Computed values

Q: What does rev-vdW-DF2//r2SCAN+rVV10 give for the etch step *AlBr + HBr(g) → *AlBr-Br + H (on 1 N), where Br is shared with Al (HBr splitting its H-Br bond; once the site has reacted with 1 HBr) on pristine AlN(10-10) (A_cell = 0.93 nm²) (remark: not checked against measurements)?
A: The pre-reaction adsorption energy (negative = favorable) is -0.88 eV.